Calculated properties

a mean-field microkinetic model on RPBE//rev-vdW-DF2 (worse than guessing on published processes) gives Mo deposition on an Mo(110) substrate by thermal ALD with sequential exposures to MoI4 and then SiH4 (doses: 10 Pa for 2 s then 100 Pa for 10 s, with 5 s purges) (remark: this model missed its lab check; unlimited, CVD-like growth from an endless supply of gas) a net number of Mo atoms deposited per unit area per cycle at 300 °C of 80 atoms/nm² and a net number of Mo atoms deposited per unit area per cycle at 400 °C of 1700 atoms/nm².